compound  system  functional  remark  nearest Mo neighbor distance of the Ga solute [Å]  Bader charge on the Ga solute atom [e]  V_Vor(Ga solute) [Å³]
Ga at the Mo/TiN coincidence phase boundary, (110) plane of Mo against the N-terminated (111) plane of TiN  most stable site, one solute atom per 0.98 nm², matched at 14:13 surface cells, rotated by 0.8°, TiN strained by 0.2% and -2.7%  DFT (r2SCAN)  an idealized interface, with no sites tried inside the TiN  2.68  -0.26  16.3